Task: estimate the r²SCAN+rVV10 + harmonic transition-state theory on rescaled rev-vdW-DF2 geometries and vibrations result for inward hopping of H at the Ru (10-10) facet (1.4 H atoms/nm², from its most stable site up to 2.15 Å deep to that 2.15 to 4.3 Å deep, no tunneling).
Answer: log10 of the rate constant in s⁻¹ (200 °C) 5.6, log10 of the rate constant in s⁻¹ (300 °C) 6.9 and log10 of the rate constant in s⁻¹ (400 °C) 7.8

Task: estimate the PBEsol ΔSCF on r²SCAN+rVV10 geometries result for a surface O atom (bonded to Ga, and to Ta of the adsorbate; 0.4 Å above the adsorbate-free surface's top heavy atom) beside intact adsorbed Ta(NMe2)5 on bare amorphous InGaZnO4 (coverage 0.86 per nm²) (remark: its lab check passed, but had no case like this; one small patch, and a learned potential made the glass; partly dissociated, with a bond stretched by over 18%; at best metastable, as a reacted form is lower; a bond of the surface opens).
Answer: core-level O 1s binding energy (from the vacuum level of the adsorbate-free surface, calibrated to one measured line) 535.97 eV and core-level O 1s binding-energy shift (relative to the substrate's own line) -0.11 eV